Simulation summary

A sheet of As2Se3 in C2/m (1 layer) was studied in PBE+D3(BJ), where its harmonic mean of the directional hole effective masses equals 0.421 m₀.
A (100)-oriented surface of strontium gallium tantalate in No. 87 (8.3 Å film) was studied in DFT-PBEsol, where its electron affinity (EA) equals 2.81 eV.
Within EAM (force field), a (100)-oriented surface of CoPdNi in No. 107 (3.9 Å film) is found to have a surface energy σ of 1.99 J m-2.
Within DFT-PBE, a neutral Si-on-C antisite defect (site 1 of 3) in Si3C in No. 156 (36-atom cell) is found to have an average displacement of first-nearest-neighbor atoms away from the defect site of 0.305 Å and a maximum host-atom displacement of 0.380 Å.
Within SCAN, Ti4AlSi4Ge3 in C2 (remark: doubtful: it includes the strain energy of another functional's geometry) is found to have an enthalpy of formation of -0.47 eV/atom.
Within DFT-HSE06, O-site P (next to 1 W) in MoWO6 in No. 99 (under +1.5% of biaxial strain in the (001) plane, 16.7% P) (remark: doubtful: the moment doesn't fit the electron count, so bands are partly filled on this k-mesh) is found to have a calculated energy gap between occupied and unoccupied states of 0.000 eV, a net magnetic moment of the simulation cell (spin only) of 1.222 μ_B and a largest atomic spin magnetic moment of 0.534 μ_B.
Within DFT-PBEsol, a (010)-oriented slab of ScIn2AlN4 (about 8 Å thick (on the ordered crystal's own axes), with As for the outermost N) is found to have an average nearest-neighbor distance of 2.031 Å, a thickness between the outermost atoms of 8.699 Å and a nearest-neighbor distance between a substituted site and the rest of the film of 2.481 Å.
A (11-20)-oriented surface of Zn5Se4Te in No. 160 (6.0 Å film) was studied in DFT-PBEsol, where its calculated lowest direct bandgap equals 2.082 eV.
Ti-site Sc in hafnium titanate in No. 31 (1 in 4) was studied in PET-OMat-S (machine-learned potential), where its substitution energy E_sub equals 1.42 eV.
ScInGa2O6 in R3 was studied in DFT-PBE, where its θ_D^el equals 511.7 K.
Within DFT-PBEsol, a neutral Ir self-interstitial in fcc iridium in No. 225 (27-atom cell) is found to have a maximum host-atom displacement of 0.370 Å.
Within DFT-r2SCAN, a (10-10)-oriented surface of CdI2-type rhodium ditelluride (10.2 Å film) is found to have a surface energy σ of 0.70 J m-2.
Within rVV10, WTi3Se5Te2S in No. 156 is found to have a N(E) within ~0.4 eV of E_F of 0.485 states/eV per atom and a ΔH_mix relative to WTi3Se5Te3 (P3m1) and WTi3Se5S3 (P3m1) of 18.34 meV atom⁻¹.
YSc2N3 in No. 71 was studied in DFT-r2SCAN, where its harmonic mean of the directional hole effective masses equals 0.367 m₀, its modulus of rigidity (Hill average) equals 146.7 GPa and its aggregate Young's modulus Y (VRH) equals 351.5 GPa.
Within MACE-MPA-0 (machine-learned potential), the (110) surface of V2HfSi in Fm-3m (6.5 Å film) is found to have a surface energy σ of 1.77 J m-2.
In2GaAlSb3As in No. 25 was studied in DFT-PBEsol, where its highest Γ-point phonon frequency of the simulation cell equals 302.6 cm^-1 and its ΔH_mix relative to In2GaAlSb4 (Pmm2) and In2GaAlAs4 (Pmm2) equals 23.00 meV atom⁻¹.